Simulation summary

Formula  System  Functional  Remark  ¹⁷O C_Q [MHz]  ηQ
amorphous InGaZnO₄ with a low mass density of 5.53 g cm⁻³  O atom (bonded to 1 In and 2 Ga; 3.79 Å from the defect) at interstitial H (charge +1; as a hydroxyl; nearest metals Ga at 2.4 Å, Ga at 2.6 Å, Zn at 2.6 Å, Zn at 2.9 Å and Ga at 3.0 Å)  DFT (r2SCAN)  such values missed their lab check; a learned potential made the glass  5.19  0.57